Simulation summary

compound & space group & system & theory & remark & result \\
\hline
polar orthorhombic (Pca21) ZrO2 with V on 3.12% of the cation sites and N on 1.56% of the anion sites & - & stress-free, one quasi-random Zr31VO63N cell & HSE06 hybrid DFT & - & average clamped static dielectric constant 25.5; long-axis (a) static dielectric constant, strain-clamped 21.2; ε_22^S (static) 27.4; low-frequency dielectric constant along [001], the polar axis, at constant strain 27.9 \\
Au (gold) & Fm3̄m & Sb dissolved & RPBE on r2SCAN geometries & the same calculation in r2SCAN missed its lab check on differences between solutes & equilibrium activation energy for diffusion by the vacancy mechanism, relative to its most stable site 0.64 eV \\
a-In-Zn-O (cation ratio In:Zn = 2:1) & - & In atom (neighbours O at 2.09, 2.13 and 2.15 Å; H at 2.02 Å; nearest metal Zn at 2.96 Å; 1.73 Å from the defect) with the most spin in its sphere at an O vacancy with one H 2.7 Å away (charge 0; as H on metal; the missing O was bonded to 3 In; the metals nearest to the vacant site are In at 1.7 Å, Zn at 2.4 Å, In at 2.5 Å, Zn at 2.5 Å and Zn at 3.2 Å) & LAK on r2SCAN geometries & a learned potential made the glass; the structure isn't a minimum in HSE06; it may ionize in a larger cell; this form is never the stable one in HSE06 & atomic s spin population ρ_s in the PAW sphere 0.115 electrons; p component of the local spin magnetization in the PAW sphere 0.113 electrons; d-projected spin population within the atomic PAW sphere 0.000 electrons \\
gas-phase dissociative electron attachment e⁻ + MoCl4(OMe) → MoCl3(OMe)⁻ + Cl & - & - & CCSD(T)//ωB97X-D3(BJ) & not checked against measurements; some of this molecule's thresholds have a large triples correction & thermochemical reaction threshold ΔE(0 K) 0.00 eV \\
adsorbed Si₂H₆ → adsorbed SiH₃SiH₂ + adsorbed H on Co/Si-terminated CoSi(100) bearing 3.2 Me-amd ligands per nm² & - & 1.56 nm² cell, Me-amd: N,N'-dimethylacetamidinate & harmonic transition-state theory on rev-vdW-DF2 & this method missed its lab check on clean surfaces' barriers; it may split as it lands; the layer has a lower arrangement that the search missed & log10 of the rate constant of the forward reaction in s⁻¹ at 200 °C 12.5; log10 of the rate constant of the forward reaction in s⁻¹ at 300 °C 12.6; log10 of the rate constant of the forward reaction in s⁻¹ at 400 °C 12.8 \\
GaAs (gallium arsenide) & - & Ta on the Ga site (Ta_Ga), charge +1, spin 1/2, about D2d symmetry, nucleus: Ga with 4 As at 2.45 to 2.50 Å, 4.04 Å from the atom with the most spin, mean of 4 alike & HSE06 hybrid DFT & the isotropic part lacks core polarization & principal value of A(⁶⁹Ga) closest to zero 2.11 MHz; intermediate-magnitude principal value of the ⁶⁹Ga hyperfine tensor 4.49 MHz; ⁶⁹Ga A-tensor eigenvalue of largest magnitude 4.60 MHz \\
Ge(100)-(2×1), with one I on each dimer atom & - & etch step (*Ge)2(*GeI)GeI + HF(g) → (*Ge)2(*GeI)GeF + HI(g) (HF replacing I), 1.28 nm² cell & HSE06-D3(BJ)//r2SCAN+rVV10 & not checked against measurements & pre-reaction adsorption energy, negative for a bound state -0.19 eV; net reaction energy including product desorption, relative to the separated reactants 0.81 eV; reaction energy with products still adsorbed, relative to the separated reactants 0.40 eV; E_des(product) 0.41 eV \\
a-InGaZnO₄ with 6.9 surface OH sites per nm² & - & band of the rock of CH3 bonded to Ga (mixed with the Ga-O stretch of OH bonded to Ga; the lower in wavenumber of 2 such; 2 modes per cell) at the reacting site before the step O-GaMe2* + H2O → O-GaMe(OH)* + CH4 (earlier: GaMe3 binds at O-H and loses Me as CH4), lateral cell size 1.2 nm² & DFT (PBEsol) & not checked against measurements; one small patch, and a learned potential made the glass; noisy force constants & IR band intensity per simulation cell (electric field along the surface normal) 0.3 km/mol \\
HfO₂ (hafnia) & Pca2₁ & Ti on the Hf site complexed with Mg on the Hf site (Ti_Hf–Mg_Hf), charge -1, spin 1/2, about C1 symmetry, nucleus: O with 3 Hf at 2.05 to 2.15 Å, 2.76 Å from the atom with the most spin & r2SCAN on HSE06 geometries & this charge is never the stable one; the electron may be partly the host's own; in a test radical the isotropic part was over 25% off the all-electron value & ¹⁷O isotropic hyperfine coupling constant -5.81 MHz; ¹⁷O dipolar hyperfine coupling T (A∥ = a_iso + 2T) -4.66 MHz \\
5-atom Ir cluster on α-cristobalite SiO₂(101) at 4.9 F nm⁻² & - & - & r2SCAN+rVV10 & this method missed its lab check; reactions weren't searched for, so a lower one may exist & energy of a surface-bond-breaking form relative to the ground-state intact form -0.56 eV \\
Si₃H₈* dissociation to SiH₃SiHSiH₃* + H* on the (110) face of Si-terminated Mo₃Si carrying 3.0 CO per nm² & - & simulation cell of 1.35 nm² in the surface plane & harmonic transition-state theory on optB88-vdW//rev-vdW-DF2 & the same calculation in rev-vdW-DF2 missed its lab check on clean surfaces' barriers & common logarithm of the reaction probability per surface collision from the gas phase at 300 °C, layer blocking not included 0.0 \\
ZnO (zinc oxide) & - & Na interstitial (Naᵢ), +1 charge state, 1 × 10²⁰ defects per cm³, at 300 K within the relaxation time approximation, excluding scattering by free carriers & PBEsol (partly with r2SCAN force constants) + T-matrix and Boltzmann transport & the same calculation in r2SCAN missed its lab check on dopants that give free carriers; the defect's scattering is probably a little low & frequency up to which the spectral thermal conductivity integrates to 50% of κ_lat 1.7 THz; cutoff phonon mean free path for 50% accumulation of κ_lat 170 nm \\
CaTiO₃/CaHfO₃ superlattice (perovskite structure, (111) orientation) & - & periodic 1/1 stack of cation planes, vanishing stress tensor, sp. gr. P21/c & r2SCAN+rVV10 & not checked against measurements & average length of the bonds to calcium 2.452 Å; shortest nearest-neighbour bond length at Ca sites 2.323 Å; effective number of neighbours coordinating calcium 7; largest calcium shift from the ideal position 0.28 Å; average length of the bonds to hafnium 2.069 Å; shortest nearest-neighbour bond length at Hf sites 2.067 Å \\
hexagonal La2O3 & P-3m1 & Sr on La's site next to Y on La's site, charge 0, spin 1/2, about C1 symmetry, nucleus: La with 7 O at 2.36 to 2.73 Å, 2.66 Å from the atom with the most spin & r2SCAN on HSE06 geometries & a lower, rearranged state exists & spin-up minus spin-down electron count in the atom's Voronoi cell -0.007 electrons \\
perovskite-phase SrZrO₃ with 1 lanthanum and 1 lithium co-substituted for strontium in every 8 formula units & - & cell relaxed to zero stress, most favorable configuration found, in space group Pm & DFT (PBEsol) & not checked against measurements & lowest Γ-point optical phonon frequency (40-atom cell, no LO-TO splitting) 68 cm⁻¹; frequency of the highest zone-center optical mode (40 atoms per cell, no LO/TO splitting) 774 cm⁻¹ \\
GaN (gallium nitride) & - & P on the N site complexed with Ca on the Ga site (P_N–Ca_Ga), spin state with total moment 0 μB for defect charge +1 and 1 μB for defect charge 0, metastable form of the defect at charge +1 & DD-r2SCAN & it has rearranged away from the named sites; one vibration describes it poorly; such values missed their lab check & effective vibrational energy ħΩ of the charge +1 state along the +1/0 configuration coordinate 34 meV; Huang–Rhys factor on the q = 0 potential energy surface, starting from the q = +1 structure 110; effective vibrational energy ħΩ of the charge 0 state along the +1/0 configuration coordinate 26 meV \\